Computed values

Q: What does PBEsol give for the band of the umbrella of CH3 bonded to C (one mode per cell) at the reacting site after the step Ru(EtCp)2 → C14H17Ru* + H* (Ru(EtCp)2 dissociates at a C-H bond of an ethyl's CH3) on bare iridium (111) substrate (1.0 nm² cell) (remark: such values missed their lab check in r2SCAN+rVV10; the product may have lower forms)?
A: The harmonic wavenumber is 1324 cm-1.

Task: estimate the r²SCAN+rVV10 result for SiO2(0001) α-quartz surface bearing 9.7 F atoms per square nanometre, after each of 2.1 O atoms per square nanometre was swapped for 2 F atoms (1.44 nm² cell).
Answer: mean Bader charge before the modification (surface Si bonded to 1 F of the added atoms) 3.37 e, mean Bader charge after the modification (surface Si bonded to 1 F of the added atoms) 3.39 e, mean length of the intact back bonds to O before the modification (surface Si bonded to 1 F of the added atoms) 1.610 Å and mean length of the intact back bonds to O after the modification (surface Si bonded to 1 F of the added atoms) 1.602 Å

Q: What does transition-state theory with Eckart tunneling on ωB97M-V//ωB97X-D3(BJ) give for the gas-phase reaction Hf(CH3O)4 + CH3CH2OH → Hf(CH3CH2O)(CH3O)3 + CH3OH (remark: this method missed its lab check on rates; overstated, as the saddle lies below the reactants)?
A: The log10 of the reaction probability per collision (100 °C, high-pressure limit) is -3.0, the log10 of the reaction probability per collision (200 °C, high-pressure limit) is -3.5, the log10 of the reaction probability per collision (300 °C, high-pressure limit) is -3.8 and the log10 of the reaction probability per collision (400 °C, high-pressure limit) is -4.0.

Task: estimate the r²SCAN on HSE06 geometries result for a pair made of aluminum-site yttrium and aluminum-site carbon in alpha-aluminum oxide (No. 167) (charge +2, spin 1/2, about C1 symmetry, nucleus: Al with 6 O at 1.82 to 2.00 Å, 1.82 Å from the atom with the most spin).
Answer: quadrupole coupling eQVzz/h of ²⁷Al -4.60 MHz and net spin on the atom (in its Voronoi cell) -0.006 electrons

Q: What does harmonic transition-state theory on r²SCAN+rVV10//rev-vdW-DF2 give for the decomposition of adsorbed Mo(NH3)(CO)5 to adsorbed Mo(CO)5 and NH3 over the Mo/N-terminated (001) surface of β-Mo2N (remark: the same calculation in rev-vdW-DF2 missed its lab check on barriers; only an estimate, as no saddle converged; further bonds break past the saddle)?
A: The log10 of the forward rate constant in s⁻¹ (200 °C) is 2.3, the log10 of the forward rate constant in s⁻¹ (300 °C) is 4.3 and the log10 of the forward rate constant in s⁻¹ (400 °C) is 5.7.

Q: What does DD-PBE0 on HSE06 geometries give for Ti on Al's site next to Zn on Al's site in wurtzite AlN (P63mc) (charge -1, spin 1/2, about Cs symmetry, nucleus: Ti with 4 N at 1.90 to 2.10 Å, part of the defect and with the most spin) (remark: not checked against measurements)?
A: The quadrupole coupling eQVzz/h of ⁴⁷Ti is 28.1 MHz.

Q: What does HSE06-D3//r²SCAN+rVV10 give for WF6 on (2×2)-reconstructed GaAs(100) with one H per surface As dimer (coverage 0.78 per nm², intact) (remark: not checked against measurements)?
A: The adsorption energy (negative if bound) is -0.52 eV.

Task: estimate the LAK on r²SCAN geometries result for an O atom (neighbours Ga at 1.90 Å (which has 4 O), Zn at 2.03 Å (5 O), In at 2.20 Å (3 O), In at 2.29 Å (5 O); 4.51 Å from the defect) at an O vacancy holding one H (charge 0; as H on metal; the missing O was bonded to 3 In and 1 Ga; nearest metals Ga at 1.8 Å, In at 2.3 Å, In at 2.5 Å, In at 2.8 Å and In at 3.5 Å) in non-crystalline In–Ga–Zn oxide with [In]:[Ga]:[Zn] = 10:1:1 (remark: a learned potential made the glass; it may ionize in a larger cell; this form is never the stable one in HSE06).
Answer: net s spin on the atom (in its PAW sphere) 0.005 electrons and net p spin on the atom (in its PAW sphere) 0.054 electrons